clean Mo(110), Si atom (in ClSi; bonded to Cl, and to 4 Mo of the surface) of reacted SiCl4 (split into ClSi (on Mo) and 3 × Cl (on Mo)), adsorption density 0.89 nm⁻² by r2SCAN ΔSCF on r2SCAN+rVV10 geometries (remark: its lab check passed, but had no case like this; other products may be lower) => Si 2p3/2 binding energy (referenced to the Fermi level, calibrated to one measured line) 99.11 eV
initially unpassivated copper (100) surface with oxygen adsorbed to an areal density of 7.9 atoms/nm², reaction H2O(g) → O(surface) + H2(g), 1.01 nm² supercell by r2SCAN+rVV10 (remark: this method missed its lab check) => integral reaction energy at this coverage, averaged from zero coverage 0.41 eV
clean Ru(0001), C atom (bonded to 2 H and C, and to 2 Ru of the surface; one of 2 alike) of intact adsorbed C2H4, adsorption density 0.99 nm⁻² by RPBE ΔSCF on r2SCAN+rVV10 geometries (remark: not checked against measurements) => vacuum-referenced C 1s binding-energy shift (work function of the adsorbate-free surface added) vs. gas-phase C2H4 (C bonded to 2 H and C) -1.61 eV
Ca and Zr co-doped wurtzite AlN (8.33% and 8.33% of cation sites, respectively), (0001) film, equibiaxial strain +3%, one SQS realization, cell contents Al40Ca4Zr4N48 by r²SCAN (remark: not checked against measurements) => a-axis lattice parameter 3.307 Å, c lattice parameter 4.928 Å
SiCl3I–TiSi2(131) adsorption system (Strukturbericht C54 substrate, Si/Ti termination, Miller indices in the a < b < c setting) by rev-vdW-DF2 (remark: an adsorbate has partly split; some starts fell apart, so it may be short-lived) => d_min(Si–Ti), adsorbate Si to surface Ti 2.67 Å, d_min(Cl–Ti), adsorbate Cl to surface Ti 2.46 Å, d_min(I–Ti), adsorbate I to surface Ti 2.66 Å, longest Cl–Si bond in the adsorbed species 2.41 Å, d(Si–I) in the adsorbate 3.08 Å
diamond cubic Si (Fd-3m), Ge on Si's site next to interstitial Co, charge +1, spin 1, about C2v symmetry, nucleus: Ge with 4 Si at 2.39 to 2.43 Å and 1 Co at 2.77 Å, part of the defect, 2.77 Å from the atom with the most spin by DD-PBE0 on HSE06 geometries => Voronoi spin population of the atom 0.000 electrons
Ir(111)-(2×2) with 0.25 ML of O in fcc sites, surface Ir atom (bonded to 9 Ir, and to Co of the adsorbate; 1.2 Å below the adsorbate-free surface's top heavy atom; one of 2 alike) beside intact adsorbed CoCp(CO)2, adsorption density 0.98 nm⁻² by r2SCAN on r2SCAN+rVV10 geometries (remark: partly dissociated, with a bond stretched by over 18%; at best metastable, as a reacted form is lower; a bond of the surface opens) => net Bader charge of the iridium atom in the ground state -0.04 e, net Bader charge of the core-ionized iridium atom, core-hole charge included -0.20 e
sinoite (Si2ON2), Cu_Si by DD-RSH-CAM => d_min(Cu–O), q = +1 1.78 Å, distance of the Cu atom from the lattice site, charge +1 0.31 Å, d_min(Cu–O), q = 0 1.80 Å, distance of the Cu atom from the lattice site, charge 0 0.32 Å, d_min(Cu–O), q = -1 1.80 Å, distance of the Cu atom from the lattice site, charge -1 0.13 Å
BN (F-43m), Mg on B's site by DD-RSH-CAM (remark: this method missed its lab check on levels) => zero-phonon line (ZPL) for electron capture at q = 0 5.33 eV, reorganization energy for electron capture by the q = 0 defect 0.54 eV, average phonon energy for electron capture in charge state 0 137 meV, lower bound on the electron–phonon coupling strength (Huang–Rhys S) for electron capture at defect charge 0 3.9, classical activation energy for non-radiative electron capture by a centre of charge 0 10.68 eV, luminescence peak if a centre of charge 0 captures an electron radiatively 4.79 eV
a-SiO2 surface, OH coverage 4.1 nm⁻², etch step (*O)SiF3 + HF(g) + HF(g) → *OH + HF(g) + SiF4(g) (HF breaking the last Si-O back bond, with a second HF as the proton's relay; once the site has reacted with 1 HF), four-coordinate silicon site, initial bond distances 1.56, 1.57 and 1.57 Å to fluorine and 1.59 Å to oxygen, 1.45 nm² cell by r2SCAN+rVV10 (remark: this method missed its lab check on barriers; one patch of a glass that a learned potential made; one site of one small amorphous model; the surface is metastable, as it has a lower form) => reaction barrier with respect to the adsorbed reactant 1.29 eV, saddle-point energy relative to the separated reactants -0.04 eV, barrier for the reverse step, starting from the adsorbed products 1.11 eV
anatase TiO2 (I4_1/amd), Cu_Ti, charge 0, spin 3/2, about C2v symmetry, nucleus: Ti with 6 O at 1.81 to 2.10 Å, 3.15 Å from the atom with the most spin, mean of 2 alike by PBEsol on HSE06 geometries (remark: not checked against measurements; a lower, rearranged state exists) => e²qQ/h of ⁴⁷Ti 15.6 MHz
aqueous half-reaction [RuO4]⁻ + H2O + e⁻ ⇌ [RuO3(OH)2]²⁻ by LC-ωPBE-D3(BJ)/SMD//B3LYP-D4 with no outer waters and a literature proton hydration energy (remark: the same calculation in ωB97M-V/SMD missed its lab check; the method's mean absolute error on like measurements is 0.44 V) => standard electrode potential vs SHE 0.51 V
amorphous gallium zinc oxide (Ga:Zn = 5:1 in atomic ratio) with interstitial oxygen, at a site where it rests at charge 0 as a peroxide ion, with O bonded to Ga at 1.84 Å, and O bonded to Ga at 1.87 Å, Ga at 1.93 Å by HSE (remark: a learned potential made the glass; not checked against measurements, and a related check on crystals missed; a single hole may be bound too weakly; one site in one model; a lower form of another sort isn't counted) => effective electron–electron correlation energy U -0.75 eV
TiCl4 adsorbed on bare AlN(10-10), coverage 1.08 per nm², intact by r2SCAN+rVV10 (remark: not checked against measurements; partly dissociated, with a bond stretched by over 18%) => E_ads (negative for stable adsorption) -4.75 eV
SiMe3(OEt) adsorbed on Si0.5Ge0.5(100)-(2×1), with one H on each dimer atom, not dissociated, surface concentration 0.82E14 cm-2 by ωB97M-V//r2SCAN+rVV10 (remark: not checked against measurements; one random arrangement of the alloy) => E_ads (negative for stable adsorption) -0.53 eV
clean W(100), one impact of a neutral 25 eV He atom, perpendicular impact on a slab at 0 K, lateral offsets of 0.81 Å from an uppermost W and 1.67 Å from W lying 1.5 Å below the top, depth positive below the highest host atom by r2SCAN molecular dynamics (remark: one trajectory, not a mean) => projectile–nearest-atom separation at 12.5 fs 1.82 Å, projectile–nearest-atom separation at 14.6 fs 1.56 Å, projectile–nearest-atom separation at 22.4 fs 1.25 Å, projectile–nearest-atom separation at 27.5 fs 1.06 Å, projectile–nearest-atom separation at 30.2 fs 1.25 Å, projectile–nearest-atom separation at 41.2 fs 2.03 Å
gaseous WBr3⁺, triplet, cation of: tungsten tribromide by ωB97X-D3(BJ) (remark: a ground state's spin is unsure) => harmonic normal-mode frequency no. 1 of 6 counted from the lowest 31 1/cm, harmonic normal-mode frequency no. 2 of 6 counted from the lowest 36 1/cm, harmonic normal-mode frequency no. 3 of 6 counted from the lowest 71 1/cm, harmonic normal-mode frequency no. 4 of 6 counted from the lowest 291 1/cm, harmonic normal-mode frequency no. 5 of 6 counted from the lowest 327 1/cm, harmonic normal-mode frequency no. 6 of 6 counted from the lowest 345 1/cm
4H-SiC(0001), with one OH on each top Si atom, recoil ejection of OH from the surface, OH launched as a whole along the outward normal, its O having 1 bond to surface Si and lying 0.41 Å below the outermost atom, 0.98 nm² surface cell, T = 0 K by r2SCAN molecular dynamics (remark: not checked against measurements) => estimated outward kinetic energy Ek retained by OH after ejection by a recoil of 6.957 eV 0.51 eV, estimated outward kinetic energy Ek retained by OH after ejection by a recoil of 8.402 eV 2.21 eV
Zn and W co-doped wurtzite AlN (25% and 8.33% of cation sites, respectively), cell and ions relaxed to zero stress, one Al32Zn12W4N48 SQS cell, single ferroelectric domain by r²SCAN (remark: the same calculation in r2SCAN+rVV10 missed its lab check; the gap is narrow, which makes responses unsure) => piezoelectric coefficient d33 5.5 pm/V, piezoelectric coefficient d31 -2.1 pm/V, piezoelectric coefficient d15 -2.7 pm/V, d33,f piezo coefficient of a clamped thin film (c-axis direction) 4.11 pm/V
monoclinic HfO2 (P21/c), N on O's site next to Si on Hf's site, charge +3, at a 3-fold site of O, C1 symmetry, local vibrational mode: the only one by RPBE at r2SCAN's lattice (remark: its lab check passed, but had no case like this) => harmonic wavenumber ν̃ 985 1/cm
supported Ru_2 cluster on bare TiC(100), most stable configuration found, no reaction with the surface by GGA-PBEsol (remark: the same calculation in r2SCAN+rVV10 missed its lab check) => energy released per atom when isolated adatoms aggregate into the cluster (positive if exothermic) 0.58 eV, reaction energy for cluster(N) → cluster(N−1) + isolated adatom, all adsorbed 1.16 eV, energy per atom relative to the bulk metal 1.92 eV, average binding energy per atom of the supported cluster, free-atom reference (positive = bound) 5.84 eV
gas-phase dissociative ionization e⁻ + MeCH=NH → CH3CNH + H⁺ + 2 e⁻, parent molecule: ethanimine by CCSD(T)//ωB97X-D3(BJ) => thermochemical threshold Eth(0 K) 17.66 eV
clean InP(110) surface, reaction Mg (adatom) + In (top layer) → Mg (top layer) + In (adatom) (an adatom's exchange into the top layer), 1.47 nm² supercell by RPBE//r2SCAN+rVV10 (remark: not checked against measurements; its electronic state is in doubt) => activation barrier 0.73 eV, activation energy of the reverse reaction 1.43 eV, ΔE‡_overall, largest rise from any state to a subsequent one 0.80 eV
gas-phase reaction IrCp(C4H6) → Ir(C4H6) + Cp, C4H6: butadiene by ωB97M-V//PBE0-D3(BJ) (remark: not checked against measurements) => bond-breaking enthalpy at 298 K 532.9 kJ/mol, free energy change ΔG for the reaction at 298 K, 1 bar 467 kJ/mol, free energy change ΔG for the reaction at 500 K, 1 bar 422 kJ/mol, free energy change ΔG for the reaction at 700 K, 1 bar 377 kJ/mol
TiCl4/Ge(111):Cl, with each top-layer Ge bonded to a single Cl, not dissociated, surface concentration 0.80E14 cm-2 by r2SCAN+rVV10 (remark: not checked against measurements) => E_ads (negative for stable adsorption) -0.32 eV
cubic Au (Fm-3m), unsupported 1.75-nm-thick nanosheet with (110) faces, made, 12-layer slab at 300 K, current in the [1-10] direction, from site projections within atomic spheres by r²SCAN => proportion of the total ballistic conductance G_bal in atomic plane 1, counting from the top 8.2 %, proportion of the total ballistic conductance G_bal in atomic plane 2, counting from the top 8.5 %, proportion of the total ballistic conductance G_bal in atomic plane 3, counting from the top 8.3 %, proportion of the total ballistic conductance G_bal in atomic plane 4, counting from the top 8.2 %, proportion of the total ballistic conductance G_bal in atomic plane 5, counting from the top 8.5 %, proportion of the total ballistic conductance G_bal in atomic plane 6, counting from the top 8.3 %
bare TiN(100) surface, MoCl5 adsorbed on a full inhibitor layer of hexafluoroacetylacetone (enol) (bound by Hhfac → C5HO2F6* + ½ H2; 2.8 per nm²), less one molecule per cell,, 1.78 nm² surface unit cell, gas-phase pressure of 10 Pa by transition-state theory on r2SCAN+rVV10 (remark: not checked against measurements; its electronic state is in doubt; with estimated vibrations) => common logarithm of the fraction of sites occupied by the intact molecule at equilibrium at 400 °C, disregarding reactions 0.0
surface dissociation of adsorbed I2 to 2 adsorbed I atoms on the silicon-terminated (10-12) facet of NbSi2 by harmonic transition-state theory on RPBE//rev-vdW-DF2 (remark: the saddle is mainly another motion than the bond's breaking) => log₁₀ of the forward rate constant kf (s⁻¹) at 200 °C 10.6, log₁₀ of the forward rate constant kf (s⁻¹) at 300 °C 10.9, log₁₀ of the forward rate constant kf (s⁻¹) at 400 °C 11.1, log10 kb (s⁻¹ per site, unit coverages) at 300 °C -8.1, log10 of the reactive sticking probability at 300 °C -2.3
reaction cyclo[C(CH2CH3)CH2CH2CH2CH2]* → cyclo[C(CH2CH3)CH2CH2CH2CH]* + H* on Ni/Si-terminated NiSi(010) (axes b < a < c) by rev-vdW-DF2 (remark: this method missed its lab check) => activation energy from the adsorbed reactant 1.07 eV
amorphous indium gallium zinc oxide with an atomic ratio of In:Ga:Zn = 2:1:1, O atom (neighbours Zn at 1.96 Å (which has 4 O), In at 2.09 Å (6 O), In at 2.10 Å (6 O)), defect-free, melt-quenched sample 2 by r²SCAN (remark: not checked against measurements; a learned potential made the glass) => O 1s BE shift (initial state only) vs. mean O BE of the defect-free film -0.47 eV
Si(001)–Si3N4 interface, Si atom (bonded to 4 Si at 2.32 to 2.37 Å; 3.2 Å from the defect's centre; 7.9 Å into the Si from the interface) at interstitial H (charge +1; 8.3 Å into the Si from the interface) in a stack by HSE06 ΔSCF (remark: atoms' shifts narrowly missed their lab check; one small model of the interface; the frozen core made Si's shifts 12% too large in test molecules) => Si 2p core-level shift relative to the same atom in the defect-free structure 0.44 eV
gas-phase formation of Al(SiHCl2)F2 and HF from AlF3 and SiH2Cl2 by silylation by r2SCAN-D4//ωB97X-D3(BJ) (remark: not checked against measurements; the saddle lies below the separated products) => enthalpy of the singlet transition state relative to the separated reactants at 298 K 152.1 kJ/mol